First-principles data

zinc-blende ZnSe (space group F-43m), Ir on Zn's site
functional: r2SCAN
nearest-neighbour Ir–Se distance, charge state +2: 2.41 Å
iridium displacement from the lattice site in the +2 charge state: 0.04 Å
nearest-neighbour Ir–Se distance, charge state 0: 2.50 Å
iridium displacement from the lattice site in the 0 charge state: 0.03 Å
nearest-neighbour Ir–Se distance, charge state -1: 2.44 Å
iridium displacement from the lattice site in the -1 charge state: 0.35 Å